Relaxed structures from a DFT study of interstitial H in amorphous In-Hf oxide (In:Hf = 5:1)

They can include metastable forms and reference structures, such as a clean host or a free molecule. Learned potentials proposed many of the starting structures, and made any amorphous part.

A periodic cell (HHf10In50O95, charge +1), relaxed in r2SCAN:
156
Lattice="12.6233 0 0 0 12.6233 0 0 0 12.6233" pbc="T T T"
O 11.809 7.237 0.109
O 9.915 5.304 0.217
In 7.544 8.854 0.189
O 2.368 4.108 0.262
O 4.019 10.031 0.307
O 3.382 6.928 0.353
In 3.112 2.186 0.533
In 7.833 5.516 0.487
O 10.823 10.283 0.491
In 11.624 12.29 0.455
In 10.187 3.026 0.561
In 1.317 6.927 0.568
Hf 6.163 2.901 0.938
O 5.688 4.946 0.92
In 2.181 10.945 1.049
In 7.76 12.206 1.044
O 1.115 1.72 1.088
O 8.252 3.185 1.294
In 0.554 3.781 1.258
O 1.14 9.001 1.309
O 9.057 7.851 1.451
O 6.118 8.113 1.723
O 8.193 10.308 1.663
O 5.711 11.731 1.73
O 10.98 1.182 1.758
O 4.619 1.808 1.868
In 4.72 6.452 1.877
In 10.526 6.303 2.01
O 0.471 11.589 2.132
O 11.271 3.98 2.193
O 0.951 5.705 2.221
Hf 9.941 9.487 2.298
In 4.968 9.791 2.329
O 8.287 5.759 2.574
O 3.323 10.958 2.894
O 8.242 0.177 2.965
In 0.551 0.836 2.975
O 6.318 3.241 3.016
O 11.332 8.042 2.97
In 4.435 0.203 3.152
In 0.366 9.515 3.221
O 3.398 7.334 3.258
In 8.215 3.895 3.451
In 7.459 7.501 3.529
O 11.028 10.642 3.56
In 10.074 0.719 3.659
O 0.686 2.821 3.74
O 5.697 6.187 3.944
O 2.473 0.734 4.012
O 3.124 4.303 3.969
Hf 1.961 6.023 4.003
O 8.639 9.252 4.048
O 10.552 5.628 4.123
O 5.809 9.108 4.224
Hf 11.604 3.916 4.29
In 7.733 11.226 4.25
O 9.705 2.724 4.386
In 5.262 4.119 4.571
O 5.809 12.152 4.613
O 11.882 0.466 4.698
O 0.96 7.845 4.684
Hf 2.365 2.679 5.001
O 0.464 5.118 5.027
O 4.362 2.254 5.116
In 11.646 7.072 5.128
Hf 4.544 7.558 5.072
O 0.679 10.456 5.127
O 9.498 12.005 5.32
O 7.427 4.126 5.479
O 7.917 7 5.65
O 3.596 9.257 5.635
Hf 11.203 10.859 5.635
O 3.066 6.366 5.734
In 2.026 11.954 5.655
O 10.884 8.84 5.891
In 5.277 10.491 5.905
O 11.463 3.337 6.245
In 8.685 8.849 6.292
O 7.376 10.562 6.315
In 5.42 1.073 6.365
O 1.487 1.225 6.394
In 8.809 2.751 6.478
In 1.738 8.828 6.506
O 3.995 12.164 6.514
O 7.388 1.138 6.689
O 5.197 4.684 6.703
In 11.881 1.306 6.756
O 2.24 3.613 6.865
Hf 6.946 5.683 6.926
O 5.54 7.335 6.877
O 11.823 6.264 7.097
O 12.098 11.879 7.183
In 8.704 12.21 7.378
In 0.204 4.412 7.503
O 9.855 10.413 7.459
O 2.18 10.769 7.515
O 9.918 1.341 7.575
In 3.411 5.372 7.61
O 8.706 4.464 7.76
O 2.744 7.633 8.053
O 9.172 7.698 8.128
O 0.311 8.955 8.115
O 5.171 10.439 8.055
O 4.162 1.322 8.316
In 2.11 1.945 8.338
In 10.252 5.831 8.325
O 0.063 2.307 8.495
In 10.893 8.864 8.546
In 4.688 8.338 8.573
Hf 3.714 11.772 8.596
O 1.66 5.272 8.823
In 0.446 11.014 8.78
O 6.83 5.78 9.03
O 11.555 4.547 9.447
In 1.081 7.263 9.439
O 1.867 12.465 9.387
O 7.014 2.255 9.514
O 6.528 8.748 9.478
O 8.313 11.921 9.553
O 4.18 4.348 9.709
In 8.153 4.041 9.845
O 11.577 7.272 9.845
In 6.563 10.743 9.782
O 3.465 10.009 9.93
In 4.983 2.303 9.996
In 8.024 7.434 9.973
H 2.526 9.763 10.031
O 11.502 10.273 10.122
In 11.539 2.576 10.235
O 5.079 12.29 10.189
O 9.378 5.784 10.3
O 4.282 7.122 10.289
O 2.245 2.336 10.455
In 8.12 1.067 10.842
In 2.293 4.429 10.797
In 5.534 5.583 10.885
O 9.525 2.653 10.956
In 9.665 10.832 11.014
O 1.521 8.574 11.066
O 8.932 8.96 11.128
In 1.413 0.52 11.318
O 11.987 0.831 11.271
Hf 11.314 5.762 11.307
O 0.883 5.888 11.307
O 7.008 4.201 11.586
In 3.6 8.497 11.643
O 6.991 6.999 11.85
O 6.777 10.707 11.902
O 4.769 2.671 11.988
In 12.389 9.273 12.049
O 11.904 3.77 12.067
O 0.728 11.25 12.085
O 9.371 12.5 12.193
In 5.04 11.944 12.304
O 6.784 1.043 12.521
O 3.089 0.083 12.584

A periodic cell (HHf10In50O95, charge +1), relaxed in HSE06:
156
Lattice="12.6233 0 0 0 12.6233 0 0 0 12.6233" pbc="T T T"
O 11.831 7.288 0.046
O 2.38 4.077 0.236
O 9.918 5.329 0.241
In 7.554 8.851 0.178
O 3.377 6.951 0.343
O 3.994 10.037 0.305
In 7.825 5.508 0.481
In 1.313 6.957 0.54
O 10.846 10.303 0.486
In 11.643 12.302 0.488
In 3.116 2.174 0.555
In 10.187 3.04 0.597
Hf 6.159 2.894 0.963
O 5.707 4.932 0.966
In 7.769 12.192 1.033
In 2.169 10.953 1.062
O 1.138 1.767 1.179
In 0.565 3.806 1.234
O 8.248 3.232 1.301
O 1.134 9.02 1.327
O 9.057 7.85 1.438
O 8.22 10.301 1.613
O 10.922 1.197 1.742
O 6.111 8.121 1.714
O 5.717 11.722 1.713
In 4.724 6.465 1.849
O 4.614 1.804 1.898
In 10.464 6.285 2.056
O 0.468 11.641 2.12
O 11.302 3.988 2.207
O 1.005 5.709 2.165
Hf 9.946 9.47 2.277
In 4.97 9.796 2.309
O 8.254 5.78 2.577
O 3.337 10.966 2.87
O 8.259 0.137 2.955
In 0.577 0.848 3.021
O 11.324 8.003 2.951
In 4.443 0.181 3.145
O 6.322 3.226 3.05
O 3.41 7.324 3.238
In 0.358 9.487 3.233
In 8.192 3.934 3.475
In 7.433 7.518 3.536
O 11.065 10.587 3.552
In 10.056 0.751 3.66
O 0.679 2.806 3.83
O 3.107 4.299 4.006
Hf 1.958 6.025 3.97
O 5.69 6.186 3.951
O 8.626 9.259 4.021
O 2.496 0.72 4.05
O 10.493 5.615 4.146
O 5.793 9.108 4.207
Hf 11.592 3.918 4.304
In 7.738 11.227 4.259
O 9.669 2.738 4.402
In 5.244 4.124 4.575
O 5.804 12.138 4.611
O 11.858 0.466 4.684
O 0.955 7.864 4.672
O 0.407 5.195 4.931
Hf 2.365 2.663 5.039
In 11.649 7.044 5.127
Hf 4.534 7.566 5.051
O 0.694 10.472 5.118
O 4.368 2.28 5.177
O 9.502 11.988 5.298
O 7.404 4.136 5.503
O 3.601 9.27 5.629
Hf 11.21 10.848 5.614
O 3.033 6.399 5.714
O 7.897 7.023 5.654
In 2.043 11.944 5.679
O 10.886 8.819 5.874
In 5.284 10.486 5.91
O 11.525 3.322 6.246
In 8.701 8.847 6.283
O 7.382 10.549 6.301
In 5.413 1.065 6.378
O 1.49 1.204 6.423
In 8.761 2.743 6.488
In 1.755 8.818 6.495
O 4.011 12.163 6.538
O 7.37 1.119 6.71
O 5.162 4.72 6.706
In 11.878 1.299 6.752
O 2.193 3.616 6.883
Hf 6.925 5.7 6.922
O 5.521 7.345 6.859
O 11.809 6.202 7.086
O 12.091 11.876 7.169
O 9.865 10.401 7.436
In 8.714 12.196 7.363
O 9.905 1.33 7.514
O 2.188 10.76 7.511
In 0.177 4.376 7.581
In 3.364 5.396 7.564
O 8.706 4.45 7.774
O 2.752 7.628 8.056
O 9.2 7.695 8.123
O 0.32 8.945 8.093
O 5.167 10.425 8.052
In 10.249 5.825 8.329
O 4.154 1.323 8.36
In 2.096 1.927 8.354
O 0.041 2.272 8.525
In 10.91 8.857 8.524
In 4.708 8.341 8.559
Hf 3.724 11.761 8.616
In 0.449 11.004 8.739
O 1.669 5.277 8.83
O 6.848 5.799 9.014
In 1.084 7.26 9.438
O 6.581 8.751 9.402
O 1.858 12.444 9.379
O 7.014 2.264 9.544
O 11.546 4.529 9.462
O 8.312 11.917 9.539
O 4.188 4.36 9.756
O 11.587 7.25 9.803
In 6.581 10.723 9.787
In 8.17 4.039 9.858
O 3.451 10.003 9.928
In 4.989 2.345 10.008
In 8.051 7.449 9.967
H 2.52 9.742 10.007
O 11.513 10.273 10.094
O 5.085 12.237 10.195
In 11.549 2.575 10.281
O 9.383 5.789 10.301
O 4.335 7.178 10.291
O 2.217 2.334 10.447
In 8.121 1.061 10.846
In 2.301 4.421 10.799
In 5.566 5.623 10.824
O 9.527 2.644 10.957
In 9.69 10.835 10.997
O 1.522 8.558 11.064
O 8.926 8.986 11.115
In 1.43 0.495 11.3
O 12.025 0.856 11.336
Hf 11.321 5.782 11.313
O 0.886 5.87 11.307
O 6.992 4.239 11.564
In 3.594 8.513 11.637
O 7.013 7.005 11.842
O 6.74 10.672 11.895
O 4.782 2.611 12.01
In 12.403 9.3 12.044
O 11.882 3.782 12.089
O 0.74 11.248 12.089
O 9.361 12.481 12.162
In 5.029 11.921 12.301
O 6.819 1.047 12.543
O 3.082 0.089 12.586

A periodic cell (HHf10In50O95, charge +1), relaxed in r2SCAN:
156
Lattice="12.6233 0 0 0 12.6233 0 0 0 12.6233" pbc="T T T"
O 3.022 0.165 0.101
O 11.847 7.217 0.102
O 9.917 5.301 0.214
In 7.502 8.902 0.171
O 2.389 4.21 0.258
O 3.367 7.187 0.317
O 3.933 10.119 0.279
In 11.54 12.267 0.44
In 7.861 5.668 0.454
O 10.789 10.264 0.544
In 3.147 2.288 0.615
In 10.183 3.045 0.553
In 1.358 6.925 0.584
O 5.62 5.072 0.78
Hf 6.216 2.969 0.892
In 7.743 12.207 1.025
O 1.129 1.844 1.097
In 2.131 10.983 1.075
In 0.547 3.858 1.227
O 9.076 7.827 1.304
O 1.091 9.02 1.309
O 8.286 3.165 1.352
O 6.099 8.151 1.714
O 8.165 10.313 1.713
O 5.684 11.73 1.749
O 10.985 1.186 1.796
O 4.706 1.814 1.844
In 4.666 6.53 1.829
In 10.498 6.232 2.049
O 0.401 11.653 2.052
O 11.274 4.014 2.199
O 0.977 5.723 2.224
Hf 9.914 9.394 2.283
In 4.907 9.805 2.328
O 8.271 5.796 2.555
O 8.206 0.174 2.947
In 0.456 0.896 2.908
O 6.284 3.412 2.934
O 11.312 7.939 2.973
O 3.278 10.97 2.974
In 4.49 0.261 3.188
O 3.36 7.339 3.271
In 0.346 9.416 3.254
In 8.21 3.925 3.456
In 7.383 7.464 3.577
O 11.076 10.491 3.574
In 10.021 0.715 3.679
O 0.633 2.794 3.822
O 2.443 0.783 3.858
O 5.654 6.171 3.942
O 3.092 4.247 3.983
Hf 1.955 5.99 4.033
O 8.645 9.136 4.005
In 7.719 11.136 4.148
O 10.463 5.58 4.183
O 5.75 9.087 4.221
Hf 11.557 3.889 4.317
O 9.684 2.707 4.384
In 5.236 4.055 4.585
O 5.827 12.103 4.619
O 11.848 0.366 4.707
O 0.966 7.84 4.723
Hf 2.361 2.614 4.999
O 0.397 5.15 4.987
O 4.377 2.124 5.082
Hf 4.525 7.531 5.088
In 11.639 7.016 5.153
O 0.706 10.436 5.151
O 9.47 11.921 5.25
In 2.095 11.923 5.361
O 7.418 4.083 5.466
Hf 11.173 10.831 5.618
O 3.065 6.307 5.737
O 7.9 6.934 5.675
O 10.895 8.807 5.906
O 3.69 9.215 5.882
In 5.338 10.504 5.962
O 7.427 10.441 6.193
O 1.458 1.106 6.349
O 11.452 3.274 6.256
In 8.698 8.777 6.295
O 3.842 12.059 6.407
In 5.385 0.946 6.474
In 8.808 2.707 6.489
O 7.381 1.138 6.624
In 1.744 8.853 6.582
O 5.179 4.577 6.702
In 11.878 1.224 6.75
O 2.192 3.535 6.849
Hf 6.931 5.604 6.926
O 5.52 7.212 6.858
O 11.824 6.2 7.113
H 0.531 11.576 7.306
O 12.189 11.739 7.292
In 8.559 12.143 7.343
O 9.867 10.451 7.423
O 9.912 1.214 7.496
In 0.167 4.338 7.526
In 3.402 5.274 7.614
O 2.114 10.727 7.711
O 8.709 4.433 7.768
O 5.686 11.511 7.912
O 2.751 7.531 8.079
O 9.224 7.721 8.126
O 4.1 1.328 8.247
O 0.327 8.866 8.153
In 2.058 1.84 8.33
In 10.238 5.846 8.344
O 0.025 2.235 8.498
In 10.923 8.93 8.519
In 4.724 8.163 8.585
Hf 3.73 11.741 8.577
O 1.636 5.184 8.808
O 6.814 5.782 9.027
O 6.637 8.895 9.019
In 1.046 7.181 9.391
O 6.982 2.295 9.539
O 11.537 4.526 9.46
In 0.921 10.524 9.525
O 1.959 12.427 9.545
O 8.285 11.939 9.564
O 4.192 4.348 9.724
O 4.099 9.991 9.677
O 11.546 7.249 9.832
In 6.412 10.805 9.785
In 8.119 4.072 9.861
In 7.94 7.496 9.888
In 4.93 2.192 10.021
O 11.481 10.178 10.209
In 11.532 2.567 10.25
O 9.341 5.819 10.309
O 4.952 12.545 10.331
O 2.221 2.359 10.434
O 4.352 7.135 10.363
In 8.105 1.078 10.824
In 2.301 4.434 10.778
O 1.471 8.824 10.814
In 9.611 10.847 10.914
O 9.526 2.651 10.968
In 5.477 5.52 11.042
O 8.825 9.003 11.084
Hf 11.288 5.779 11.288
O 0.946 5.982 11.269
In 1.416 0.609 11.401
O 11.989 0.886 11.374
In 3.541 8.693 11.452
O 7.085 4.206 11.674
O 6.956 7.066 11.778
O 6.69 10.734 11.89
O 4.766 2.769 11.995
O 0.733 11.21 11.973
O 11.92 3.819 12.057
In 12.314 9.228 12.125
O 9.368 12.469 12.188
In 4.976 12.03 12.359
O 6.806 1.09 12.535

A periodic cell (HHf10In50O95, charge +1), relaxed in HSE06:
156
Lattice="12.6233 0 0 0 12.6233 0 0 0 12.6233" pbc="T T T"
O 11.879 7.279 0.038
O 3.013 0.17 0.103
O 2.426 4.199 0.241
O 9.921 5.34 0.231
In 7.522 8.884 0.158
O 3.921 10.109 0.243
O 3.362 7.21 0.32
In 7.846 5.618 0.457
In 1.354 6.962 0.535
O 10.814 10.311 0.523
In 11.439 12.356 0.468
In 3.143 2.28 0.629
In 10.177 3.097 0.603
O 5.633 5.052 0.81
Hf 6.197 2.957 0.92
In 2.111 10.973 1.046
In 7.721 12.182 1.008
O 1.155 1.929 1.189
In 0.57 3.911 1.206
O 9.117 7.842 1.294
O 1.073 9.054 1.341
O 8.266 3.292 1.354
O 8.195 10.299 1.643
O 6.094 8.155 1.703
O 5.676 11.72 1.714
O 10.889 1.28 1.79
In 4.67 6.534 1.803
O 0.375 11.82 1.846
O 4.684 1.81 1.886
In 10.434 6.222 2.099
O 11.31 4.076 2.214
O 1.048 5.755 2.173
Hf 9.931 9.401 2.255
In 4.904 9.799 2.288
O 8.234 5.846 2.562
O 8.232 0.124 2.922
In 0.487 0.914 2.93
O 3.277 10.958 2.887
O 6.286 3.39 2.978
O 11.304 7.898 2.979
In 4.449 0.211 3.164
O 3.377 7.326 3.261
In 0.362 9.296 3.295
In 8.18 3.992 3.49
O 11.165 10.454 3.533
In 7.359 7.504 3.59
In 9.998 0.76 3.684
O 2.438 0.734 3.932
O 0.621 2.776 3.899
O 3.076 4.232 4.011
Hf 1.964 5.977 4.01
O 5.659 6.174 3.967
O 8.642 9.174 3.973
O 10.396 5.56 4.224
O 5.727 9.092 4.2
In 7.719 11.152 4.16
Hf 11.542 3.887 4.329
O 9.639 2.73 4.397
In 5.215 4.059 4.599
O 5.804 12.088 4.594
O 11.834 0.377 4.67
O 0.972 7.822 4.756
O 0.35 5.198 4.892
Hf 2.352 2.597 5.039
O 4.367 2.156 5.147
Hf 4.52 7.534 5.08
O 0.73 10.424 5.129
In 11.627 6.977 5.167
O 9.486 11.908 5.216
O 7.398 4.103 5.495
In 2.049 11.932 5.492
Hf 11.189 10.819 5.567
O 3.059 6.314 5.719
O 7.887 6.977 5.679
O 10.905 8.79 5.883
O 3.709 9.216 5.923
In 5.342 10.51 5.956
O 7.429 10.442 6.181
O 11.496 3.266 6.26
In 8.719 8.79 6.293
O 1.444 1.119 6.401
O 3.853 12.064 6.428
In 5.369 0.952 6.483
In 8.755 2.709 6.498
O 7.36 1.114 6.631
In 1.756 8.848 6.596
In 11.868 1.229 6.746
O 5.159 4.617 6.712
O 2.157 3.538 6.87
Hf 6.916 5.633 6.93
O 5.517 7.236 6.859
O 11.821 6.139 7.109
O 12.163 11.751 7.217
In 8.583 12.138 7.324
O 9.893 1.215 7.428
O 9.867 10.433 7.393
H 0.481 11.532 7.362
In 0.142 4.294 7.604
In 3.365 5.282 7.58
O 2.073 10.756 7.69
O 8.711 4.433 7.779
O 5.686 11.472 7.921
O 2.749 7.505 8.073
O 9.244 7.733 8.129
O 0.352 8.861 8.169
O 4.105 1.34 8.276
In 2.047 1.833 8.372
In 10.243 5.851 8.356
O 12.62 2.204 8.532
In 10.948 8.938 8.505
In 4.713 8.171 8.578
Hf 3.744 11.743 8.583
O 1.651 5.169 8.823
O 6.828 5.797 9.025
O 6.612 8.888 9.064
In 1.041 7.145 9.389
O 11.529 4.508 9.484
O 1.981 12.438 9.518
O 7.015 2.288 9.552
In 1.008 10.468 9.587
O 8.309 11.943 9.556
O 4.022 9.974 9.652
O 4.208 4.315 9.763
O 11.549 7.218 9.789
In 6.448 10.811 9.78
In 8.152 4.066 9.868
In 7.955 7.503 9.888
In 4.974 2.194 10.031
O 11.49 10.169 10.19
In 11.565 2.565 10.314
O 9.345 5.819 10.307
O 4.97 12.521 10.329
O 4.378 7.139 10.353
O 2.139 2.36 10.453
In 8.128 1.081 10.838
In 2.324 4.419 10.787
O 1.488 8.716 10.818
In 9.635 10.841 10.898
O 9.547 2.644 10.985
In 5.519 5.535 10.97
O 8.815 9.022 11.069
Hf 11.298 5.795 11.293
O 0.932 5.93 11.274
In 1.436 0.555 11.385
O 12.028 0.861 11.416
In 3.548 8.677 11.435
O 7.062 4.216 11.638
O 6.988 7.05 11.787
O 0.889 11.101 11.809
O 6.674 10.723 11.877
O 4.777 2.683 12.016
O 11.898 3.822 12.089
In 12.323 9.273 12.117
O 9.36 12.448 12.166
In 4.946 11.986 12.337
O 6.872 1.122 12.565

A periodic cell (HHf10In50O95, charge -1), relaxed in r2SCAN:
156
Lattice="12.6233 0 0 0 12.6233 0 0 0 12.6233" pbc="T T T"
O 3.014 0.089 0.121
O 3.458 7.021 0.125
O 11.846 7.248 0.065
In 7.559 8.85 0.136
O 9.906 5.293 0.21
O 2.416 4.13 0.301
O 3.992 10.041 0.284
In 7.814 5.546 0.444
In 1.401 6.961 0.489
O 10.827 10.261 0.511
In 11.622 12.268 0.5
In 10.195 3.023 0.59
In 3.111 2.188 0.665
Hf 6.167 2.862 1.027
O 5.761 4.911 1.028
In 2.174 10.899 1.105
In 7.758 12.182 1.069
O 1.108 1.787 1.208
In 0.565 3.83 1.241
O 8.269 3.205 1.325
O 9.086 7.827 1.342
O 1.125 8.977 1.316
O 8.162 10.264 1.634
In 4.685 6.464 1.724
O 6.139 8.066 1.665
O 10.981 1.156 1.828
O 5.69 11.734 1.79
O 4.624 1.743 1.984
In 10.485 6.25 2.026
O 0.992 5.739 2.141
O 11.291 3.994 2.212
O 0.46 11.568 2.16
Hf 9.905 9.435 2.293
In 5.037 9.765 2.28
O 8.272 5.777 2.555
O 8.222 0.095 3.004
In 0.526 0.809 3.032
O 11.275 7.967 2.966
O 3.338 10.802 2.959
O 6.37 3.156 3.085
O 3.402 7.243 3.157
In 0.303 9.462 3.226
In 4.425 0.151 3.336
In 8.242 3.92 3.472
In 7.407 7.459 3.546
O 11.019 10.56 3.582
In 10.046 0.658 3.711
O 0.663 2.758 3.873
O 3.1 4.216 3.994
Hf 1.954 5.963 3.958
O 5.657 6.1 3.964
O 8.621 9.18 4.005
O 2.419 0.626 4.074
O 10.458 5.551 4.163
O 5.808 8.993 4.183
Hf 11.582 3.858 4.324
H 3.176 9.782 4.318
In 7.688 11.155 4.299
O 9.708 2.677 4.388
In 5.247 3.987 4.599
O 0.914 7.794 4.612
O 5.76 11.946 4.74
O 11.864 0.383 4.762
O 0.393 5.148 4.932
Hf 2.393 2.578 5.046
Hf 4.574 7.499 4.982
O 4.389 2.074 5.131
In 11.615 7.007 5.114
O 0.666 10.391 5.147
O 3.338 9.274 5.165
O 9.492 11.946 5.338
O 7.469 4.102 5.479
O 3.031 6.372 5.66
O 7.88 6.955 5.67
Hf 11.2 10.839 5.689
In 1.885 11.925 5.849
O 10.866 8.798 5.867
In 5.308 10.394 6.245
O 11.457 3.297 6.287
In 8.718 8.779 6.296
O 7.474 10.452 6.313
O 7.445 1.138 6.535
O 1.446 1.25 6.455
In 8.851 2.702 6.491
In 1.688 8.756 6.456
O 3.847 12.132 6.544
In 5.433 0.943 6.571
O 5.186 4.486 6.717
In 11.871 1.248 6.83
O 2.224 3.622 6.845
O 5.414 7.045 6.799
Hf 6.924 5.581 6.887
O 11.846 6.198 7.088
O 12.301 11.809 7.192
In 8.582 12.156 7.41
In 0.22 4.367 7.549
In 3.441 5.402 7.544
O 9.942 10.448 7.486
O 9.919 1.25 7.608
O 2.291 10.59 7.641
O 8.737 4.409 7.778
O 2.727 7.607 7.956
O 5.839 11.799 8.041
O 9.244 7.669 8.095
O 0.276 8.893 8.067
O 4.137 1.414 8.334
In 10.269 5.806 8.326
In 4.748 8.453 8.345
In 2.126 1.961 8.388
O 0.065 2.288 8.543
In 10.891 8.88 8.588
Hf 3.817 11.785 8.662
O 1.713 5.25 8.824
In 0.582 10.884 8.864
O 6.864 5.784 8.974
O 6.744 8.933 9.01
In 1.105 7.255 9.395
O 1.933 12.456 9.409
O 11.568 4.537 9.475
O 7.044 2.253 9.561
O 8.381 11.939 9.632
O 4.206 4.31 9.781
O 11.598 7.257 9.832
O 4.229 10.112 9.802
In 6.496 10.823 9.81
In 8.173 4.046 9.862
In 7.986 7.503 9.867
In 5.005 2.213 10.117
O 4.422 7.256 10.087
O 11.544 10.258 10.157
In 11.582 2.575 10.297
O 9.372 5.825 10.292
O 4.915 0.003 10.421
O 2.188 2.342 10.514
In 2.336 4.423 10.827
In 5.538 5.645 10.752
In 8.157 1.069 10.884
O 9.557 2.662 11.009
O 1.539 8.632 10.971
In 9.687 10.853 11.008
O 8.918 8.983 11.071
In 1.453 0.49 11.345
Hf 11.315 5.785 11.305
O 0.913 5.888 11.286
O 12.025 0.845 11.357
In 3.622 8.676 11.372
O 6.983 4.268 11.555
O 6.967 7.041 11.757
O 6.728 10.726 11.904
In 12.403 9.269 12.042
O 4.766 2.663 12.117
O 11.917 3.795 12.095
O 0.735 11.233 12.112
O 9.399 12.489 12.256
In 4.986 11.98 12.389
O 6.843 1.074 12.592

A periodic cell (HHf10In50O95, charge -1), relaxed in HSE06:
156
Lattice="12.6233 0 0 0 12.6233 0 0 0 12.6233" pbc="T T T"
O 6.911 1.107 0
O 2.996 0.094 0.141
O 3.458 7.033 0.111
In 7.561 8.844 0.117
O 9.914 5.32 0.228
O 2.432 4.091 0.283
O 3.956 10.032 0.275
In 7.811 5.537 0.44
In 1.401 6.997 0.445
O 10.849 10.277 0.501
In 11.629 12.281 0.521
In 10.198 3.04 0.621
In 3.122 2.174 0.711
Hf 6.174 2.852 1.063
O 5.777 4.904 1.061
In 2.153 10.902 1.114
In 7.752 12.169 1.054
In 0.58 3.859 1.217
O 1.131 1.838 1.294
O 8.277 3.267 1.344
O 9.09 7.827 1.319
O 1.118 8.994 1.341
O 6.122 8.076 1.637
O 8.186 10.257 1.564
In 4.69 6.472 1.684
O 10.927 1.179 1.804
O 5.686 11.715 1.753
O 4.629 1.732 2.033
O 1.051 5.756 2.083
In 10.423 6.231 2.069
O 0.447 11.624 2.135
O 11.323 4.012 2.222
Hf 9.902 9.421 2.267
In 5.027 9.76 2.263
O 8.239 5.81 2.564
O 11.259 7.931 2.95
O 3.345 10.809 2.932
O 8.239 0.048 2.987
In 0.549 0.818 3.066
O 6.379 3.16 3.12
O 3.433 7.221 3.142
In 0.29 9.427 3.237
In 4.433 0.116 3.332
In 8.225 3.967 3.502
In 7.377 7.477 3.562
O 11.049 10.513 3.567
In 10.027 0.688 3.701
O 0.655 2.737 3.948
Hf 1.957 5.966 3.923
O 3.084 4.21 4.017
O 5.666 6.092 4.013
O 8.601 9.198 3.973
O 2.44 0.612 4.1
O 5.794 8.972 4.145
O 10.405 5.532 4.185
Hf 11.574 3.852 4.333
H 3.158 9.775 4.294
In 7.69 11.158 4.313
O 9.678 2.688 4.397
In 5.228 3.99 4.607
O 0.899 7.804 4.608
O 11.838 0.389 4.738
O 5.754 11.907 4.726
O 0.353 5.193 4.836
Hf 4.567 7.511 4.978
Hf 2.393 2.567 5.077
In 11.606 6.985 5.106
O 3.314 9.269 5.132
O 0.678 10.412 5.136
O 4.393 2.094 5.183
O 9.497 11.937 5.312
O 7.462 4.111 5.505
O 3.002 6.393 5.636
O 7.853 6.993 5.688
Hf 11.204 10.834 5.66
O 10.859 8.781 5.845
In 1.927 11.915 5.853
O 11.503 3.29 6.288
In 8.729 8.786 6.301
In 5.324 10.401 6.289
O 7.493 10.462 6.321
In 1.693 8.763 6.444
O 1.454 1.221 6.478
In 8.813 2.697 6.497
In 5.418 0.965 6.615
O 7.423 1.127 6.563
O 3.875 12.143 6.575
O 5.155 4.493 6.725
In 11.874 1.25 6.813
O 5.375 7.022 6.806
O 2.184 3.619 6.858
Hf 6.895 5.595 6.885
O 11.831 6.143 7.066
O 12.268 11.817 7.176
In 8.607 12.152 7.397
O 9.913 1.245 7.546
In 3.404 5.426 7.488
O 9.952 10.432 7.466
In 0.207 4.342 7.606
O 2.284 10.606 7.623
O 8.747 4.387 7.799
O 2.709 7.61 7.944
O 9.268 7.668 8.097
O 0.284 8.903 8.054
O 5.846 11.811 8.092
In 10.27 5.795 8.327
In 4.748 8.473 8.317
O 4.131 1.431 8.367
In 2.113 1.944 8.4
O 0.047 2.26 8.561
In 10.911 8.87 8.567
Hf 3.831 11.793 8.694
O 1.739 5.253 8.825
In 0.567 10.902 8.812
O 6.885 5.794 8.96
O 6.752 8.908 9.01
In 1.117 7.25 9.392
O 1.917 12.436 9.411
O 11.571 4.522 9.485
O 7.048 2.251 9.608
O 8.4 11.938 9.623
O 11.618 7.232 9.784
O 4.233 10.118 9.817
In 6.535 10.788 9.794
In 8.189 4.038 9.875
O 4.227 4.286 9.859
In 8.008 7.501 9.862
O 4.438 7.276 10.064
O 11.552 10.258 10.13
In 5.013 2.216 10.159
In 11.605 2.576 10.335
O 9.387 5.824 10.288
O 4.852 0.029 10.451
O 2.148 2.339 10.504
In 5.56 5.67 10.703
In 2.352 4.408 10.834
In 8.177 1.064 10.895
O 9.573 2.654 11.013
O 1.549 8.582 10.998
In 9.708 10.851 10.994
O 8.902 9.009 11.05
In 1.472 0.473 11.339
Hf 11.329 5.799 11.304
O 0.918 5.854 11.284
O 12.062 0.865 11.409
In 3.631 8.673 11.354
O 6.983 4.307 11.535
O 6.986 7.042 11.748
O 6.692 10.716 11.874
In 12.416 9.3 12.028
O 11.9 3.803 12.114
O 0.749 11.226 12.106
O 4.784 2.615 12.168
O 9.399 12.465 12.231
In 4.947 11.928 12.371
O 11.875 7.302 12.613
